Simulation summary

Formula  Space group  Case  Functional  Remark  Isotropic ⁹¹Zr HFCC [MHz]
monoclinic ZrO2  -  Cl-N pair (Cl_O–N_O), charge -1, spin 1/2, on the O site with 4 Zr at a mean 2.21 Å and the O site with 3 Zr at a mean 2.09 Å, about C1 symmetry, nucleus: Zr with 7 O at 2.04 to 2.31 Å, 3.27 Å from the atom with the most spin  PBEsol on HSE06 geometries  hardly checked against measurements for such a metal; much of the isotropic part may be the PAW potential's error; the isotropic part is numerically unsure by about 3 MHz; the orbital term is left out, and may be large; the isotropic part lacks core polarization  4.08
cubic Y2O3  -  Zr-O pair (Zr_Y–O_i), charge 0, spin 1/2, on the Y site with 6 O at a mean 2.28 Å, about C1 symmetry, nucleus: Zr with 7 O at 2.12 to 2.25 Å, part of the defect, 2.12 Å from the atom with the most spin  r2SCAN on HSE06 geometries  this charge is never the stable one; the isotropic part is numerically unsure by about 3 MHz; the isotropic part lacks core polarization; in a test radical the isotropic part was over 25% off the all-electron value  13.1
HfZrO4  Pc  W on Hf's site next to a vacancy of Hf, polar orthorhombic phase, Hf and Zr in alternate (001) planes, charge -1, spin 1/2, about C1 symmetry, nucleus: Zr with 7 O at 2.03 to 2.30 Å, 4.17 Å from the atom with the most spin  PBEsol on HSE06 geometries  this charge is never the stable one; the isotropic part is numerically unsure by about 3 MHz; the isotropic part lacks core polarization  -17.0
α-quartz SiO2  P3221  S on O's site next to Zr on Si's site, charge -1, spin 1/2, about C1 symmetry, nucleus: Zr with 3 O at 1.97 to 2.00 Å and 1 S at 2.47 Å, part of the defect and with the most spin  r2SCAN on HSE06 geometries  hardly checked against measurements for such a metal; much of the isotropic part may be the PAW potential's error; the isotropic part is numerically unsure by about 3 MHz; the orbital term is left out, and may be large; the isotropic part lacks core polarization; in a test radical the isotropic part was over 25% off the all-electron value  -201
zircon-type ZrSiO4  -  F incorporated on the O sublattice, charge 0, spin 1/2, about Cs symmetry, nucleus: Zr with 8 O at 2.12 to 2.31 Å, 3.63 Å from the atom with the most spin  DD-PBE0 on HSE06 geometries  hardly checked against measurements for such a metal; this charge is never the stable one; much of the isotropic part may be the PAW potential's error; the isotropic part is numerically unsure by about 3 MHz; the orbital term is left out, and may be large; the isotropic part lacks core polarization  -11.5
monoclinic HfO2  -  Zr-Cu pair (Zr_Hf–Cu_i), charge 0, spin 1/2, about C1 symmetry, nucleus: Zr with 7 O at 2.10 to 2.32 Å and 1 Cu at 2.55 Å, part of the defect and with the most spin  r2SCAN on HSE06 geometries  hardly checked against measurements for such a metal; this charge is never the stable one; much of the isotropic part may be the PAW potential's error; the isotropic part is numerically unsure by about 3 MHz; the orbital term is left out, and may be large; the isotropic part lacks core polarization; in a test radical the isotropic part was over 25% off the all-electron value  -5.24